{"formula": "orthorhombic WTe₂", "case": "nanosheet, thickness 1 layer", "xc": "PET-MAD-S 1.6 (machine-learned potential)", "remark": "doubtful: it includes the strain energy of another functional's geometry", "ΔE_f [eV atom⁻¹]": -0.11}